* reaction SiHF2* → SiF2* + H* on Si-terminated ZrSi2(021) (axes c < a < b): RPBE//rev-vdW-DF2 (remark: not checked against measurements) surface reaction energy ΔE, each adsorbate in its own cell -0.41 eV
* single Bi adatom on the Al(110) surface: transition-state theory on RPBE with r2SCAN+rVV10's prefactor (remark: the same calculation in r2SCAN+rVV10 missed its lab check on barriers) per-path rate constant for hopping in the direction with the second-lowest barrier at 25 °C 35 s⁻¹, per-path rate constant for hopping in the direction with the second-lowest barrier at 100 °C 4200 s⁻¹, per-path rate constant for hopping in the direction with the second-lowest barrier at 250 °C 990000 s⁻¹, per-path rate constant for hopping in the direction with the second-lowest barrier at 400 °C 2e+07 s⁻¹
* amorphous In-Ga-Zn oxide (In:Ga:Zn = 1:4:1), In atom (bonded to 6 O at 2.12 to 2.34 Å), defect-free, quenched sample 3: r2SCAN (remark: such values missed their lab check, which had only other elements; a learned potential made the glass) C_Q (e²qQ/h) of ¹¹⁵In 177 MHz, electric field gradient asymmetry parameter 0.74
* otherwise H-terminated Si(110), reaction SiH3Cl(g) → SiH3* + Cl* (dissociative adsorption) at two top atoms that face each other across a trough (bare Si and bare Si), 1.25 nm² cell: r2SCAN+rVV10 transition-state interatomic distance of the Si–Si bond made in the reaction 2.88 Å, transition-state interatomic distance of the Cl–Si bond made in the reaction 2.73 Å, d(Si–Cl) at the TS (bond cleaved) 2.20 Å, lower bound on the imaginary frequency of the transition state 358 1/cm
* single Ge adatom on the Zr(0001) surface: transition-state theory on PBEsol (remark: the same calculation in r2SCAN+rVV10 missed its lab check on barriers; only a scale, as the barrier is under 3 kT) hopping rate per path in the easiest direction at 250 °C 1.9e+11 s⁻¹, hopping rate per path in the easiest direction at 400 °C 3.6e+11 s⁻¹
* vapor-phase protolysis VOCl3 + CH3CH(CH3)OH -> VO(CH3CH(CH3)O)Cl2 + HCl: ωB97X-D3(BJ) bond length r(V–Cl) (reactant 1, reacting bond) 2.12 Å, Mayer's bond order for the reacting vanadium-chlorine bond in the first-listed reactant 1.12, q_Hirshfeld(V) in the first reactant 0.45 e, H–O bond length (reacting bond, second reactant) 0.96 Å, Mayer bond order of the reacting H-O bond in the second reactant 0.98
* wurtzite AlN (space group P63mc), Ni_Al defect, charge -1, 2 unpaired electrons, no free-carrier scattering, 1e20 defects/cm³, averaged over directions: HSE06 (partly with r2SCAN force constants) + T-matrix and Boltzmann transport (remark: the same calculation in r2SCAN missed its lab check on dopants that give free carriers; the defect's scattering is probably a little low; leaves out scattering by the defect's spin or reorientation; from a small supercell, whose images affect the defect strongly; the force constants are rough) lattice thermal conductivity κL at 300 K including only the force-constant perturbation of the defect 144 W m⁻¹ K⁻¹
* Ta2C (space group P-3m1), iron diffusing by the vacancy mechanism, on Ta's site, paired with a vacancy of Ta, rich limits set by the pure elements or spontaneous vacancies, ignoring other compounds: RPBE on r2SCAN geometries (remark: the same calculation in r2SCAN missed its lab check; diffusion in real samples may be far faster) activation energy of diffusion with equilibrium vacancies, Ta-rich 7.48 eV, activation energy of diffusion with equilibrium vacancies, C-rich 6.49 eV
* 4L GaSe (AbbA/CaaC/AbbA/BccB), sites lettered from the bottom, anions in capitals: r2SCAN+rVV10 (remark: not checked against measurements) layer-layer binding energy per vdW interface 15.01 meV Å⁻², electrostatic potential step Δφ across the slab (vacuum above minus below) -17.5 mV, perpendicular 2D polarization P⊥ (positive from bottom to top) -0.155 pC/m
* bixbyite In2O3, V_In-Ti_In pair, on the In site with 6 O neighbours at a mean 2.18 Å and the In site with 6 O neighbours at a mean 2.19 Å, net spin 1 μB at charge -1 and 0 μB at charge -2, in a metastable form at charge -1: HISS + one-dimensional multiphonon theory with HSE06 coupling (remark: one charge is never the lowest (negative U); such values missed their lab check badly, and real capture can be far faster) direct multiphonon electron capture cross-section at 300 K, charge state -1 1.8e-17 cm²
* a shorted capacitor of polar (Pca21) ZrO2 (111) between Co(0001) electrodes, 6 cation planes thick, hcp Co strained to fit the film, abrupt single-domain model, polarization counted from cubic fluorite: r2SCAN+rVV10 (remark: this method missed its lab check; an electrode reconstructed; includes any change in the interface's bonding) ΔΦB for electrons (P away from electrode − P toward electrode) -0.06 eV, screening length λ_eff -0.008 Å
* gaseous Sn(NHMe)4, name: tetrakis(methylamido)tin: binary-encounter-Bethe (BEB) theory on G0W0 levels//ωB97X-D3(BJ) (remark: this method missed its lab check) σ_max (total electron-impact ionization) 27.4 Å²
* otherwise H-covered cubic SiC(001)-2×1 (3C polytype), reaction N2(g) → N2* (addition to dangling bonds; one N atom bonds to each site) at the two atoms of one dimer (bare Si and bare Si), 1.52 nm² cell: RPBE//r2SCAN+rVV10 (remark: not checked against measurements) E(product) − E(separated reactants) 0.90 eV
* α-quartz SiO2, H_i-V_Si pair, net spin 0 μB at charge -1 and 1 μB at charge -2: HSE06 (remark: a lower electronic state was found; one charge is never the lowest (negative U); such values missed their lab check) Franck–Condon relaxation energy in charge state -1 after a vertical transition from charge state -2 3.05 eV
* *N2H4 → *NH2NH + *H on Ir(111) predosed with fluorine to 7.8 atoms nm⁻², 1.03 nm² cell: harmonic transition-state theory on RPBE//rev-vdW-DF2 (remark: the barrier may be too high, as the path starts above the reactants' lowest state) log10 of the forward rate constant in s⁻¹ at 300 °C -0.1
* V_O in a-In-Ga-Zn-O (In:Ga:Zn = 5:1:3): DD-PBE0 (remark: a learned potential made the glass; not checked against measurements; in r2SCAN it would probably ionise first at most sites; a larger cell would probably lower r2SCAN's barrier at most sites) site-to-site spread (SD) of the lowest single-jump vacancy barrier, q = 0 0.46 eV
* rutile SnO2, Zn_Sn-Sb_Sn pair, in its lowest form at each charge: DD-r2SCAN (remark: the supercell may bias an open shell's anisotropy; not checked against measurements) change in formation energy per unit tensile biaxial strain in the (001) plane for charge state +1 with the Fermi level at the valence band maximum 7 meV/%, strain derivative of the defect formation energy for uniaxial stress along [100] (tensile strain positive), charge state +1, EF at the VBM, minimum over defect orientations -3 meV/%, formation energy change per unit tensile strain under [100] uniaxial stress, highest value over orientations, q = +1, EF at the valence band maximum 6 meV/%
* amorphous In-Ga oxide (In:Ga = 1:5), hydroxyl's O at interstitial H (charge +1): r2SCAN (remark: such values missed their lab check; a learned potential made the glass; some sites include a lasting rearrangement of the glass) mean magnitude of the ¹⁷O quadrupolar coupling constant C_Q over 32 sites 5.97 MHz, ¹⁷O C_Q magnitude (min of 32 sites) 3.17 MHz, maximum absolute nuclear quadrupole coupling constant C_Q of oxygen-17 among 32 sites 8.18 MHz, 1σ dispersion in the magnitude of C_Q (e²qQ/h) for ¹⁷O over 32 sites 1.13 MHz, average absolute quadrupolar coupling constant C_Q of O-17, 14 sites bonded to 2 Ga 6.65 MHz, average absolute ¹⁷O quadrupole coupling constant C_Q for the 5 sites where O is bonded to 2 In and 1 Ga 5.63 MHz
* O on N's site with added H near the interface of Si3N4 on the polar faces of Al0.25Ga0.75N, 4.1 Å into the Al0.25Ga0.75N from interface 1, the metal face, (0001), of Al0.25Ga0.75N against Si3N4: HSE06 (remark: one site in one model; the passivant doesn't stay bonded at the defect; its depth differs with its charge; not checked against measurements) energy released on binding a free H atom when EF lies at the top of the Al0.25Ga0.75N valence band 2.79 eV, H binding energy Eb (free-atom reference, positive if bound, EF at Al0.25Ga0.75N midgap) 0.93 eV
* wurtzite GaN (space group P63mc), As on N's site next to Ca on Ga's site, charge +3, atom: N with 1 As at 1.89 Å, 2 Ga at 1.94 to 1.96 Å and 1 Ca at 2.24 Å, 1.7 Å from the defect: r2SCAN ΔSCF (remark: such values missed their lab check) N 1s core-level binding energy shift from the defect-free crystal 1.09 eV, initial-state contribution to the N 1s core-level shift relative to the perfect crystal 1.31 eV, screening contribution to the N 1s binding-energy shift with respect to the pristine crystal -0.22 eV
* C2/m β-Ga2O3 with 1.67% Ce substitution on the Ga sublattice (6.3×10²⁰ dopants/cm³), periodic array of neutral dopants, site beside 6 O, at the undoped r2SCAN lattice, no spin-orbit coupling: TASK on r2SCAN geometries (remark: not checked against measurements; dopant states pin the Fermi level, so the carrier count is an estimate) Fermi energy EF above the conduction-band minimum (CBM) 0.323 eV
* aqueous cleavage of the Ge-Ge bond of GeH2-Ge on an edge of a ten-atom cage cut from germanium and capped with H, as on a (100) face (a cluster model of germanium) by water, 3 further explicit waters, in pure water, direct path with no adduct: r2SCAN-D4/SMD//B3LYP-D4 (remark: this method missed its lab check; the change with temperature is unreliable; rough, as its top isn't a saddle; ωB97M-V's barriers for Ge and SiGe are far above those from measured etch rates) log₁₀(k_TST/s⁻¹) per bond (pure H₂O, 80 °C) -11.9, log₁₀(k_TST/s⁻¹) per bond (pure H₂O, 160 °C) -8.8
* clean β-Ga2O3(010) surface, surface O atom (bonded to 3 Ga; level with the adsorbate-free surface's top heavy atom) beside reacted Si2Cl6 (split into Cl4Si2 (on O) and 2 × Cl (on Ga)), coverage 0.73 per nm²: HSE06 ΔSCF on r2SCAN+rVV10 geometries (remark: its lab check passed, but had no case like this; the surface is metastable, as it has a lower form; other products may be lower) BE(O 1s) relative to E_vac of the surface prior to adsorption (single-line experimental calibration) 536.43 eV, O 1s BE shift from the substrate signal 0.14 eV
* AbbA–BccB–CbbC–BccB-stacked 4L GaS, sites lettered from the bottom, anions in capitals: r2SCAN+rVV10 lattice const. (fixed to the 1L value) 3.576 Å